With DFT-PBEsol, we obtain for Sb_4 on the (101) face of α-cristobalite SiO2, single silanol number 4.9 OH/nm² (lowest-energy structure found, unreacted with the surface) (remark: the same calculation in r2SCAN+rVV10 missed its lab check) a binding energy per atom against isolated adatoms (positive if bound) of 2.63 eV, an energy to detach one atom as an isolated adatom of 4.32 eV, a binding energy per atom against free atoms (positive if bound) of 2.67 eV and an energy to split into adsorbed clusters of 2 and 2 atoms of 3.37 eV. Calculations on BNB* → BN* + B* on Mo(110) with harmonic transition-state theory on RPBE//rev-vdW-DF2 yield a log10 of the forward rate constant in s⁻¹ (200 °C) of 0.3, a log10 of the forward rate constant in s⁻¹ (300 °C) of 2.5, a log10 of the forward rate constant in s⁻¹ (400 °C) of 4.0 and a log10 of the backward rate constant in s⁻¹ (300 °C, per site at unit coverages) of 3.4. With a mean-field microkinetic model on rev-vdW-DF2 (worse than guessing on published processes), we obtain for thermal Ru ALD on Ru(0001) with Ru(MeCp)2 as precursor and N2H4 as the subsequent co-reactant (doses: 10 Pa for 2 s then 100 Pa for 10 s, with 5 s purges) (remark: this model missed its lab check; the model has no sink for the precursor's carbon, so any that stays limits growth; rests on which adsorbates are assumed to crowd each other; the precursor may go on decomposing, so the real window may end far lower; the film may be impure) a lowest temperature of the ALD window (scanned from 50 to 400 °C) of 400 °C. Calculations on a Ga atom (with a share of the trapped electrons; neighbours O at 1.82, 1.95 and 1.95 Å; nearest metal Zn at 2.81 Å; 1.39 Å from the defect) at an O vacancy (charge 0; the missing O was bonded to 2 In, 1 Ga and 1 Zn; nearest metals Ga at 1.4 Å, In at 2.0 Å, Zn at 2.5 Å, In at 2.7 Å and Zn at 3.2 Å) in InGaZnO4 in the amorphous phase with LAK on r2SCAN geometries (remark: such values missed their lab check; a learned potential made the glass) yield a quadrupole coupling C_Q of ⁷¹Ga of -21.8 MHz and a field-gradient asymmetry η of 0.17.